Computed values

Q: What does band alignment in G0W0 (on r2SCAN's bands) give for the (1 0 0) facet of TiSi6B4H16F24 (#5)?
A: The G₀W₀ ionisation potential (IP) is 9.64 eV and the electron affinity χ at the G_0W_0 level is 3.01 eV.

Task: estimate the HSE06 result for Zn4Sb2Te3 (#17).
Answer: calculated VBM–CBM gap 1.7 eV

Q: What does r2SCAN+D4 give for the (100) surface of LiBiO2(OH)2 (P21/c)?
A: The ionisation energy is 6.2 eV.

Task: estimate the r2SCAN result for Eu2MoO6 (C2/c).
Answer: volume 13 A^3/atom

Task: estimate the PBEsol result for Ga2O3 (#62).
Answer: Wulff-shape surface energy Σγ_hkl A_hkl/ΣA_hkl 0.84 J/m2, percentage of total facet area from the dominant form in the equilibrium morphology 48 %, flatness of the equilibrium crystal shape 1.72, degree of elongation of the equilibrium particle shape 1.08, sphericity of the Wulff shape 0.79 and formation energy of a 5 nm nanoparticle -1.846 eV per atom

Q: What does r2SCAN+U give for AlNi15TlSi7O32 (#8)?
A: The largest site-resolved magnetic moment is 1.70 Bohr magnetons, the magnetisation μ_0M is 0.00 T and the FM stabilisation energy against the most favourable competing order is -3 meV per magnetic atom.

Task: estimate the r2SCAN result for Hg4Ti2N (#164).
Answer: calculated VBM–CBM gap 0.0 eV

Task: estimate the r2SCAN result for interstitial H in GaNi4Si7 (#215).
Answer: net spin moment change of the simulation cell after inserting one hydrogen atom 0.00 Bohr magnetons